Calculations on TaWCr₂ (Fm3̄m, no. 225) with PBEsol yield a bulk modulus of 272 GPa. Calculations on Na₃CdF₆ (R3, no. 146) with PBEsol yield a bulk modulus of 41 GPa.